Computed values

At the r2SCAN+SOC + a Boltzmann size-effect model level, LaCu2Si2 [I4/mmm] (averaged over orientations, single crystal with fully diffuse surfaces) (remark: not checked against measurements; its bulk resistivity comes from a calculation that missed its lab check) shows a resistivity of a 5 nm wide square wire at 295 K of 42.5 uOhm cm, a resistivity of a 10 nm wide square wire at 295 K of 27.6 uOhm cm, a resistivity of a 20 nm wide square wire at 295 K of 20.0 uOhm cm and a resistivity of a 50 nm wide square wire at 295 K of 15.5 uOhm cm.
At the r2SCAN + a Boltzmann size-effect model level, orthorhombic WPt<sub>2</sub> [Immm] (monocrystalline with (110) top facet, current flow in the plane of that facet and normal to [1-11], zero surface specularity) (remark: not checked against measurements; its bulk resistivity comes from a calculation that missed its lab check) shows a resistivity of a 5 nm wide square wire at 295 K of 45.9 uOhm cm, a resistivity of a 10 nm wide square wire at 295 K of 34.1 uOhm cm and a resistivity of a 20 nm wide square wire at 295 K of 27.9 uOhm cm.
At the r2SCAN + a Boltzmann size-effect model level, Pd3Be [Cmcm] ((110) top surface, current in that plane and perpendicular to [1-10], single crystal with fully diffuse surfaces) (remark: not checked against measurements; its bulk resistivity comes from a calculation that missed its lab check) shows a resistivity of a 5 nm wide square wire at 295 K of 38.1 uOhm cm, a resistivity of a 10 nm wide square wire at 295 K of 23.3 uOhm cm and a resistivity of a 20 nm wide square wire at 295 K of 15.5 uOhm cm.